Simulation summary

formula	system	method	remark	ε_∞ (mean)
ZrO2:Al,W (6.25 and 3.12 cat%, respectively) in the monoclinic P21/c phase	zero pressure, one Zr29Al2WO64 SQS	LDA	not checked against measurements	5.29
monoclinic (P21/c) HfO2 with N on 9.38% of the anion sites and compensating vacancies on 4.69% of the O sites	stress-free, Hf32O55N6 cell	PBEsol	not checked against measurements	5.22
monoclinic (P21/c) HfO2 with Si on 12.5% of the cation sites, with the dopants filling adjacent cation planes in turn, normal to the polar phase's b axis	stress-free, Hf28Si4O64 cell	r2SCAN+rVV10	not checked against measurements; the monoclinic phase is strongly distorted	4.43
polar orthorhombic (Pca21) ZrO2 with Se on 1.56% of the anion sites	Zr32O63Se cell at its equilibrium lattice parameters	PBEsol	not checked against measurements	5.70
ZrO2:Lu,Ta (3.12 and 3.12 cat%, respectively) in the monoclinic P21/c phase	zero pressure, one Zr30LuTaO64 SQS	r2SCAN+rVV10	not checked against measurements	4.90
tetragonal (P42/nmc) Hf0.5Zr0.5O2 with Mg on 3.12% of the cation sites, compensating vacancies on 1.56% of the O sites and uncompensated vacancies on 3.12% of the O sites	stress-free, one quasi-random Zr16Hf15MgO61 cell	HSE06	not checked against measurements; the tetragonal cell is distorted, and is tetragonal only on average; the cell is held, and may deform if free	4.92
polar orthorhombic (Pca21) Hf0.5Zr0.5O2 with Y on 12.5% of the cation sites and Nb on 12.5% of the cation sites	stress-free, one quasi-random Hf12Zr12Y4Nb4O64 cell	LDA	not checked against measurements	5.46
tetragonal (P42/nmc) Hf0.5Zr0.5O2 with Sm on 18.8% of the cation sites and compensating vacancies on 4.69% of the O sites	stress-free, one quasi-random Hf13Zr13Sm6O61 cell	PBEsol	not checked against measurements; the tetragonal cell is distorted, and is tetragonal only on average; nearer to cubic than to tetragonal	5.20